Simulation summary

Crystal & Case & Functional & Remark & ΔE$_{rxn}$ (species adsorbed separately) [eV] \\
\hline
reaction SiHN(C(CH$_{3}$)(NCH$_{3}$))(CH$_{3}$)* → Me-amd* + SiH* on Ni/Si-terminated NiSi(010) (axes b < a < c) & Me-amd: N,N'-dimethylacetamidinate & rev-vdW-DF2 & not checked against measurements & -0.56 \\
reaction AlH(iPr-amd)* → AlH* + iPr-amd* on Al/Cu-terminated η2-CuAl(001) (axes b < c < a) & iPr-amd: N,N'-diisopropylacetamidinate & optB88-vdW//rev-vdW-DF2 & this method puts whole depositions too far uphill & 0.11 \\
the reaction cyclo[CH(SiI3)CHCHCHCH]* → cyclo[CH(SiI2)CHCHCHCH]* + I* on Si-terminated ZrSi2(021) (axes c < a < b) & - & r2SCAN+rVV10//rev-vdW-DF2 & not checked against measurements & -1.03 \\
reaction Zr(CH$_{3}$)F$_{3}$* → ZrF$_{3}$* + CH$_{3}$* on Al-terminated D0₂₃-ZrAl$_{3}$(110) & - & RPBE//rev-vdW-DF2 & this method puts whole depositions too far uphill & 0.27 \\